{"compound": "copper atom replacing ruthenium at the Σ3 [11̄0](112) symmetric tilt grain boundary in RuAl of CsCl type", "system": "one impurity atom per 0.87 nm²", "method": "DFT (r2SCAN)", "remark": "not checked against measurements; the host has moments that may be an artifact", "E_seg,min (from a substitutional site in bulk RuAl, negative if bound) [eV]": -0.11}